First-principles data

DFT (PBE) run on MgS (R3m) finished: calculated density = 2.030 g/cm^3, mean nearest-neighbour distance = 2.463 Å, length of lattice vector a = 4.038 Å, unit-cell parameter c = 68.55 Å, mean distance d_avg of the 4 nearest atoms from the Mg site = 2.465 Å; vs measured: MgS (cubic, Fm-3m): density 2.68 g/cm³ (theoretical density)
DFT (PBE) run on Pb₃Mg₂S₃Se₂ (R3m) finished: calculated density = 6.285 g/cm^3, mean nearest-neighbour distance = 2.853 Å, length of lattice vector a = 4.068 Å, unit-cell parameter c = 51.11 Å, mean distance d_avg of the 6 nearest atoms from the Mg site = 2.752 Å
DFT (LDA) run on Pd₃NiSi₈ (Cmmm) finished: calculated density = 5.573 g/cm^3, mean nearest-neighbour distance = 2.393 Å, length of lattice vector a = 7.891 Å, unit-cell parameter c = 3.947 Å, mean distance d_avg of the 8 nearest atoms from the Pd site = 2.470 Å
DFT (PBEsol) run on NaTl-type LiCd (Fd3̄m) finished: calculated density = 5.562 g/cm^3, mean nearest-neighbour distance = 2.850 Å, length of lattice vector a = 6.582 Å, mean distance d_avg of the 8 nearest atoms from the Cd site = 2.850 Å; vs measured: a = 6.701 Å (NaTl type (B32))